[a collision-limit estimate on CCSD(T)//PBE0-D3(BJ) with Lindemann falloff] gas-phase reaction Al(CH3CH(CH2)CH3)2F → Al(CH3CH(CH2)CH3)2 + F (remark: not checked against measurements): log10 of the upper-bound rate coefficient in s⁻¹ (300 °C, 100 Pa N2 buffer gas) = -43.6
[a collision-limit estimate on CCSD(T)//PBE0-D3(BJ) with Lindemann falloff] gas-phase reaction Ni(CH2CHCH2)Cp → NiCp + CH2CHCH2 (remark: not checked against measurements; a large T1 diagnostic; the program warned about an electronic state): log10 of the upper-bound rate coefficient in s⁻¹ (300 °C, 100 Pa N2 buffer gas) = -12.5
[a collision-limit estimate on PBE0-D3(BJ) with Lindemann falloff] gas-phase reaction Zn(iPr-amd)(C2H5) → Zn(iPr-amd) + C2H5, iPr-amd: N,N'-diisopropylacetamidinate (remark: not checked against measurements): log10 of the upper-bound rate coefficient in s⁻¹ (300 °C, 100 Pa N2 buffer gas) = -5.0
[a collision-limit estimate on PBE0-D3(BJ) with Lindemann falloff] gas-phase reaction HfCl3 → HfCl2 + Cl (remark: not checked against measurements): log10 of the upper-bound rate coefficient in s⁻¹ (300 °C, 100 Pa N2 buffer gas) = -31.9
[a collision-limit estimate on ωB97M(2)//PBE0-D3(BJ) with Lindemann falloff] gas-phase reaction WOI2 → WOI + I (remark: not checked against measurements): log10 of the upper-bound rate coefficient in s⁻¹ (300 °C, 100 Pa N2 buffer gas) = -16.5
[transition-state theory on ωB97M-V//PBE0-D3(BJ) with Lindemann falloff] gas-phase reaction AlH2(EtCp) → AlH2(CH3) + cyclo[C(CH2)CHCHCHCH] (remark: this method missed its lab check on main-group rates; a bond opens before this saddle, over an unknown barrier): log10 of the upper-bound rate coefficient in s⁻¹ (300 °C, 100 Pa N2 buffer gas) = -6.7
[a collision-limit estimate on ωB97M(2)//PBE0-D3(BJ) with Lindemann falloff] gas-phase reaction Si3H8 → SiH3SiHSiH3 + H (remark: not checked against measurements): log10 of the upper-bound rate coefficient in s⁻¹ (300 °C, 100 Pa N2 buffer gas) = -16.1
[a collision-limit estimate on r2SCAN-D4//PBE0-D3(BJ) with Lindemann falloff] gas-phase reaction Al(N(CH3)2)2F → Al(N(CH3)2)F + N(CH3)2 (remark: not checked against measurements): log10 of the upper-bound rate coefficient in s⁻¹ (300 °C, 100 Pa N2 buffer gas) = -12.0